DFT-r2SCAN predicts that NaLiH6Si4O12 in Cc has an E_form of -2.19 eV per atom. OFR2 gives YNbSi in P4/nmm (remark: doubtful: it includes the strain energy of another functional's geometry) an E_form of -0.66 eV per atom. SCAN+rVV10 gives MgSc₄C₂S in P6̄m2 (remark: doubtful: it includes the strain energy of another functional's geometry) an E_form of -1.02 eV per atom. vdW-DF3-opt2 gives wurtzite-derived Mg₂SbN₃ (remark: doubtful: it includes the strain energy of another functional's geometry) an E_form of -0.50 eV per atom. PET-OMAD-S (machine-learned potential) predicts that LaRuSn in C2/m has an E_form of -0.58 eV per atom. DFT-r2SCAN gives ZrTi₃Au₄In₈ in I4/mmm an E_form of -0.32 eV per atom. DFT (LDA) gives Ni₂Cu₃Al₅ in Cm (remark: doubtful: it includes the strain energy of another functional's geometry) an E_form of -0.41 eV per atom. PET-OMAD-S+D3(BJ) (machine-learned potential) predicts that Ga₂AlB₂P₅ in Cm has an E_form of -0.30 eV per atom. DFT-PBEsol predicts that ZrSn2TeSSe4 in Cm (remark: doubtful: it includes the strain energy of another functional's geometry) has an E_form of -0.63 eV per atom. r2SCAN-L predicts that MgHg₃ZnTe₅ in R3m (remark: doubtful: it includes the strain energy of another functional's geometry) has an E_form of -0.36 eV per atom. DFT (LDA) gives MoPt₂Si₃ in Pmc2₁ (remark: doubtful: it includes the strain energy of another functional's geometry) an E_form of -0.69 eV per atom. PET-OMat-S (machine-learned potential) gives Fe₄Si₅Ge₃ in C2 an E_form of -0.09 eV per atom. rev-vdW-DF2 gives a two-dimensional (2D) nanosheet of Sb₂SeTe₂ in C2/m (layer number N = 1) an E_form of -0.10 eV per atom. DFT (LDA) predicts that Hf₂ZrS₃Se₃ in Cm (remark: doubtful: it includes the strain energy of another functional's geometry) has an E_form of -1.61 eV per atom. DFT-r2SCAN predicts that ErCuGe in P6₃mc (remark: doubtful: it includes the strain energy of another functional's geometry) has an E_form of -0.85 eV per atom. SG4 predicts that Lu₂S₂Te in Immm (remark: doubtful: it includes the strain energy of another functional's geometry) has an E_form of -1.72 eV per atom.